Calculated properties

[r²SCAN] YCu2ScO4 in P-3m1 (remark: without LO-TO splitting): highest-frequency Γ mode without LO–TO splitting = 737 cm-1
[r²SCAN] spinel magnesium thioaluminate (remark: without LO-TO splitting): highest-frequency Γ mode without LO–TO splitting = 423 cm-1
[r2SCAN+U] orthorhombic VYO3 (remark: without LO-TO splitting): highest-frequency Γ mode without LO–TO splitting = 663 cm-1
[r2SCAN+U] PbNi(SeO3)2 in Cmc21 (remark: without LO-TO splitting): highest-frequency Γ mode without LO–TO splitting = 818 cm-1
[r²SCAN] CsNpP2O8 in No. 147 (remark: without LO-TO splitting): highest-frequency Γ mode without LO–TO splitting = 1254 cm-1
[r²SCAN] CaBa2SeO6 in No. 225 (remark: without LO-TO splitting): highest-frequency Γ mode without LO–TO splitting = 712 cm-1
[r2SCAN+U] Zn2V3O8 in P1 (remark: without LO-TO splitting): highest-frequency Γ mode without LO–TO splitting = 768 cm-1
[r²SCAN] dysprosium copper tin selenide Dy3CuSnSe7 in No. 173 (remark: without LO-TO splitting): highest-frequency Γ mode without LO–TO splitting = 260 cm-1
[r²SCAN] OsSbS in No. 14 (remark: without LO-TO splitting): highest-frequency Γ mode without LO–TO splitting = 430 cm-1
[r²SCAN] Ba(ClO4)2·3H2O in No. 176 (remark: without LO-TO splitting): highest-frequency Γ mode without LO–TO splitting = 3774 cm-1
[r²SCAN] Sr2Te3O8 in No. 15 (remark: without LO-TO splitting): highest-frequency Γ mode without LO–TO splitting = 780 cm-1
[r2SCAN+rVV10] AgSbS in No. 62 (remark: without LO-TO splitting): highest-frequency Γ mode without LO–TO splitting = 350 cm-1
[r²SCAN] SrVSeO6 in P-31c (remark: without LO-TO splitting): highest-frequency Γ mode without LO–TO splitting = 754 cm-1
[r²SCAN] GaBiCaB2O7 in No. 35 (remark: without LO-TO splitting): highest-frequency Γ mode without LO–TO splitting = 1093 cm-1
[r²SCAN] TlBa2O7H7 in No. 15 (remark: without LO-TO splitting): highest-frequency Γ mode without LO–TO splitting = 3778 cm-1
[r²SCAN] Hg3BeS4 in I-42m (remark: without LO-TO splitting): highest-frequency Γ mode without LO–TO splitting = 489 cm-1
[r²SCAN] SnKPS4 in No. 14 (remark: without LO-TO splitting): highest-frequency Γ mode without LO–TO splitting = 580 cm-1
[r2SCAN+rVV10] rubidium thulium sulfide RbTmS2 in No. 166 (remark: without LO-TO splitting): highest-frequency Γ mode without LO–TO splitting = 287 cm-1
[r2SCAN+rVV10] CdSiSb2 in No. 122 (remark: without LO-TO splitting): highest-frequency Γ mode without LO–TO splitting = 338 cm-1
[r²SCAN] BaMg2B2O6 in No. 2 (remark: without LO-TO splitting): highest-frequency Γ mode without LO–TO splitting = 1317 cm-1
[r2SCAN+U] NiP4O11 (nickel ultraphosphate) in No. 14 (remark: without LO-TO splitting): highest-frequency Γ mode without LO–TO splitting = 1397 cm-1
[r2SCAN+rVV10] C12H8MnN10 in P-1 (remark: without LO-TO splitting): highest-frequency Γ mode without LO–TO splitting = 3200 cm-1
[r²SCAN] lanthanum rhodium fluoride LaRhF6 in No. 225 (remark: has imaginary modes; without LO-TO splitting): highest-frequency Γ mode without LO–TO splitting = 627 cm-1
[r²SCAN] La6SbO12 in No. 148 (remark: without LO-TO splitting): highest-frequency Γ mode without LO–TO splitting = 606 cm-1
[r²SCAN] Li2CuSb in F-43m (remark: without LO-TO splitting): highest-frequency Γ mode without LO–TO splitting = 360 cm-1
[r²SCAN] lanthanum iridium arsenide LaIr2As2 in No. 129 (remark: without LO-TO splitting): highest-frequency Γ mode without LO–TO splitting = 263 cm-1
[r²SCAN] c-titanium disulphide (remark: has imaginary modes; without LO-TO splitting): highest-frequency Γ mode without LO–TO splitting = 382 cm-1
[r²SCAN] barium copper oxide Ba4Cu2O7 in No. 14 (remark: without LO-TO splitting): highest-frequency Γ mode without LO–TO splitting = 596 cm-1
[r2SCAN+U] barium gallium tungsten oxide BaGaWO5 in No. 15 (remark: has imaginary modes; without LO-TO splitting): highest-frequency Γ mode without LO–TO splitting = 825 cm-1
[r²SCAN] Ca2VO4Cl in Pbcm (remark: without LO-TO splitting): highest-frequency Γ mode without LO–TO splitting = 916 cm-1
[r2SCAN+U] CaMo3(BO3)4 in C2 (remark: without LO-TO splitting): highest-frequency Γ mode without LO–TO splitting = 1361 cm-1
[r²SCAN] Sn2(PO4)Cl (stannous chlorophosphate) in No. 40 (remark: without LO-TO splitting): highest-frequency Γ mode without LO–TO splitting = 1115 cm-1